Calculated properties

Formula, Symmetry, Functional, Energy relative to the Fd-3m order [meV/atom]
ScGaN2, "Imma, no. 74", GGA-PBEsol, 21.50